orthorhombic cesium lead tribromide in Cmcm, #63, (100) face, film thickness 8.9 Å; HSE06 hybrid DFT; calculated VBM–CBM gap 3.6 eV
NaLiZnSe2 in C2/m, (110) surface, 7.6 Å film; HISS; calculated VBM–CBM gap 3.5 eV
Al3Mn4, (001)-oriented film, thickness ≈ 10 Å, indexed as {100} in the underlying cubic cell, In substituted for the outermost Al; PBEsol+DMFT; calculated VBM–CBM gap 0.0 eV
orthorhombic GaRhY in Pnma, #62, (010) face, film thickness 6.4 Å; HSE06 hybrid DFT; calculated VBM–CBM gap 0.0 eV
tetragonal Fe2PdTi3 in P4/mmm, #123, (110) face, film thickness 10.1 Å; HSE06 hybrid DFT; calculated VBM–CBM gap 0.0 eV
cubic Ca3In4Ni4 in I-43m, #217, (001) face, film thickness 7.7 Å; r2SCAN meta-GGA; calculated VBM–CBM gap 0.0 eV
monoclinic ordered Si0.5Ge0.5 in P2_1/m, #11; HSE06 hybrid DFT; calculated VBM–CBM gap 1.0 eV [measured: Si0.5Ge0.5 (alloy, amorphous): optical gap = 1.45 eV (film, hydrogenated a-Si,Ge:H, about 50 at.% Ge, glow discharge, Tauc plot)]
tetragonal HfMn3Ta2 in P4/mmm, #123, (110) face, film thickness 6.5 Å; HSE06 hybrid DFT; calculated VBM–CBM gap 0.0 eV
NbAg2 in P6/mmm; vdW-DF-C09; calculated VBM–CBM gap 0.0 eV
Ca2Pd3Sb2 in C2/m, (100) surface, 14.9 Å film; HISS; calculated VBM–CBM gap 0.0 eV
hexagonal Ba6GaSb2 in P-62m, #189; r2SCAN meta-GGA; calculated VBM–CBM gap 0.0 eV
orthorhombic boron monoselenide in Fmm2, #42, 2D sheet, N = 2 layers; HSE06+D3 (remark: doubtful: the cell may not be fully relaxed); calculated VBM–CBM gap 3.2 eV
In3GaPAs3 in Cm, (010) surface, 6.3 Å film; GGA-PBEsol; calculated VBM–CBM gap 0.4 eV
orthorhombic Bi3S4SbSc8 in Fmm2, #42; r2SCAN meta-GGA; calculated VBM–CBM gap 0.0 eV
BaSrGe2 in Pmc21, (010) surface, 12.5 Å film; HSE06 hybrid DFT; calculated VBM–CBM gap 0.0 eV
monoclinic Al2Ga2Mn3 in C2/m, #12, (100) face, film thickness 4.0 Å; HSE06 hybrid DFT; calculated VBM–CBM gap 0.0 eV